1. Nb$_2$MoWSe$_8$, freestanding sheet: PET-MAD-S 1.6 (machine-learned potential) (remark: doubtful: the cells may differ in a second way, such as a distortion that only some of them made, so their differences needn't come from the stated change) E$_{mix}$ (reference: NbWSe$_4$ and NbMoSe$_4$ sheets of the same type) -0.907 meV atom⁻¹